Calculated properties

- orthorhombic CaCl2 (space group Pnnm), +2% biaxial strain in the (100) plane, other dimensions held: MS2 calculated band gap 6.07 eV [expt.: unstrained CaCl2 (Pnnm): band gap = 10.5 eV (single crystal, XPS and quantum yield)]
- SnHfZn2O6 (space group R3), -2% biaxial strain in the (0001) plane: HSE06@PBE calculated band gap 4.68 eV
- inverse perovskite InSc3N, +0.5% biaxial strain in the (001) plane: MS2 calculated band gap 0.00 eV
- TaZrHfN3 (space group P3m1), at 20 GPa: PBE calculated band gap 0.00 eV
- Ni3Pd2 (space group C2/m), spins ferromagnetic: WC calculated band gap 0.00 eV
- ZnAgLa (space group P-6m2), +2% uniaxial strain along [11-20], other dimensions held: revPBE+D3(BJ) calculated band gap 0.00 eV
- TbLaTe6, sheet, +1.6% biaxial strain in its plane: r²SCAN calculated band gap 0.00 eV
- rhombohedral TiBaO3, -1.6% uniaxial strain along [0001]: GW (G₀W₀@LDA) calculated band gap 3.81 eV [expt.: unstrained TiBaO3 (P4mm): band gap = 3.15 eV]
- GaScYN3 (space group P3m1): GW (G₀W₀@LDA) calculated band gap 1.78 eV
- Cu2O (space group Pn-3m): GW (G₀W₀@PBE) calculated band gap 1.00 eV [expt.: band gap = 2.1 eV (cuprite)]
- PdTe2, two-dimensional (2D) nanosheet, +2% biaxial strain in its plane: HSE06@PBE calculated band gap 1.72 eV
- antifluorite Li2Te, at 1 GPa: HSE06@PBE calculated band gap 3.09 eV